Calculated properties

Compound  System  Functional  Remark  Result
Ni(111)/Al-terminated Ti2AlN(0001) stack  -  r2SCAN+rVV10  this method failed its lab check  work of separation 4.26 J/m²; work of adhesion (at most twice the metal's surface energy) 4.26 J/m²; contact angle 43 degrees
crystalline Pd3Ir on amorphous HfO2 with 4.5 O/nm² between them  -  r2SCAN with HSE06 band edges  a learned potential made the glass; doubtful  hole barrier 2.066 eV
a-La0.7Ca0.3O1.35/4H-SiC heterojunction  -  r²SCAN  a learned potential made the glass  insulator density 5.060 g/cm³; insulator's optical permittivity 3.830
Ge/Si0.1875Ge0.75Sn0.0625 on Ge(001)  -  HSE06+SOC  -  electron barrier from the first layer into the second 0.037 eV; hole barrier from the first layer into the second 0.062 eV; calculated first layer's gap 0.716 eV; calculated second layer's gap 0.815 eV
Ru(0001)/LaGaO3(120) stack  -  r2SCAN+rVV10  the interface didn't stay intact  spacing 1.40 Å
film of CoSi on GaN(000-1)  -  r²SCAN  -  interface energy 1.82 J/m²
film of largely disordered NbPb on a-ZrO2, with 4.5 O/nm² at the interface  -  r2SCAN with HSE06 band edges  a learned potential made the glass; doubtful  hole barrier 3.812 eV
TiIr3 on 6H-SiC(0001)  -  r2SCAN with HSE06 band edges  this method failed its lab check  electron barrier 1.56 eV; hole barrier 1.35 eV
IrO2(100) [P42/mnm] deposited on CsICl2(10-11) [R-3m]  -  r2SCAN+rVV10 with HSE06 band edges  this method failed a lab check: a barrier's change between two metals on one substrate  electron barrier 1.66 eV; hole barrier 1.55 eV
F-43m BAs(110) on F-43m AlP(110)  -  r2SCAN+rVV10 with HSE06 band edges  -  valence offset (film less substrate) 1.11 eV; conduction offset (film less substrate) 0.60 eV
Rb2SnCl6(111) [Fm-3m]/ThO2(111) [Fm-3m] junction  -  r2SCAN+rVV10  -  work of separation 0.44 J/m²; shortest distance across 2.75 Å; interface dipole -0.59 eV
1L MoSi2N4/ZrSiS  -  r2SCAN+rVV10  -  unrelaxed work of separation 0.313 J/m²; spacing 3.265 Å; work function of the contact 4.842 eV; change of vacuum level on adding the sheet -0.081 eV
F-43m BP(110) on Pna21 CdP2(100)  -  r2SCAN+rVV10  -  work of separation 0.71 J/m²; shortest distance across 2.07 Å; interface dipole 1.31 eV
BaTiO3(010) [Amm2]/Al2TiO5(010) [Cmcm] junction  -  r2SCAN+rVV10  -  work of separation 1.35 J/m²; shortest distance across 1.84 Å; interface dipole -1.68 eV
InP0.25As0.75/InP heterojunction, pseudomorphic on InP(001)  -  HSE06+SOC  -  electron barrier from the first layer into the second 0.352 eV; hole barrier from the first layer into the second 0.462 eV; calculated first layer's gap 0.570 eV; calculated second layer's gap 1.384 eV
Sn0.09375Ge0.90625/MgS heterojunction, pseudomorphic on GaAs(110)  -  HSE06+SOC  this method failed a lab check: barrier for electrons  electron barrier from the first layer into the second 0.655 eV
Pd3B(001) [Pnma]/SrRuO3(100) [Pnma] junction  -  r2SCAN+rVV10  -  work of separation 2.07 J/m²; shortest distance across 1.35 Å; contact potential 0.04 eV
CuMnAs(001) [P4/nmm]/BaTiF6(10-10) [R-3m] junction  -  r2SCAN+rVV10  -  shortest distance across 2.06 Å; interface dipole 0.44 eV
MgNb2O6(100) [Pbcn]/SnNb2O6(100) [C2/c] junction  -  r2SCAN+rVV10  -  work of separation 1.79 J/m²; shortest distance across 1.99 Å; interface dipole -1.58 eV
Sb2Se3(100) [Pnma]/SnO2(100) [P42/mnm] junction  -  r2SCAN+rVV10  -  work of separation 0.33 J/m²; shortest distance across 2.27 Å; interface dipole -1.04 eV
film of Lu3Si5 on O-terminated diamond(001)  -  r²SCAN  -  interface energy -3.77 J/m²
Cmcm YGe(010) on Pnma GeSe(100)  -  r2SCAN+rVV10  this method failed a lab check: work of separation  work of separation 1.41 J/m²
Ta2Si(211) [I4/mcm]/AlSb(110) [F-43m] junction  -  r2SCAN+rVV10  -  shortest distance across 2.49 Å; interface dipole 0.16 eV
1L PtS2/Pb(111)  -  r2SCAN+rVV10  -  unrelaxed work of separation 0.560 J/m²; spacing 2.819 Å; work function of the contact 3.930 eV; change of vacuum level on adding the sheet 1.116 eV
HfIr3(110) [Pm-3m]/ZnGeAs2(110) [I-42d] junction  -  r2SCAN+rVV10  -  shortest distance across 2.36 Å; interface dipole -0.12 eV
Al0.5Ga0.5Sb/In0.0625Ga0.9375Sb on InAs(001)  -  HSE06+SOC  -  electron barrier from the first layer into the second -0.420 eV; hole barrier from the first layer into the second -0.241 eV; calculated first layer's gap 1.177 eV; calculated second layer's gap 0.516 eV
film of crystalline Ta3ZrN4 on a-Al2O3  -  r²SCAN  a learned potential made the glass  work function of the parted electrode 4.590 eV; unrelaxed work of separation 1.019 J/m²
Pt(111) [Fm-3m]/Au(111) [Fm-3m] junction  -  r2SCAN+rVV10  -  work of separation 2.98 J/m²; shortest distance across 2.66 Å; contact potential 0.56 eV
W(110) [Im-3m]/Ir(110) [Fm-3m] junction  -  r2SCAN+rVV10  -  work of separation 6.14 J/m²; shortest distance across 2.53 Å; contact potential -0.05 eV
substitutional Pb on Ge or Si sites at the Ge/Si0.25Ge0.75(001) interface  0.79×10¹⁴ cm⁻²  r²SCAN  the alloy is an ordered stand-in  segregation energy (from the interior of Si0.25Ge0.75) 0.00 eV; segregation energy (from the interior of Ge) -0.01 eV; shift of the band offsets (Ge less Si0.25Ge0.75) 0.00 eV
TiAl3 on Ga2AsP(001)  -  r2SCAN with HSE06 band edges  this method failed its lab check  electron barrier 0.55 eV; hole barrier 1.26 eV
K on SiGe(110)  -  r2SCAN with HSE06 band edges  -  electron barrier 0.79 eV; hole barrier 0.24 eV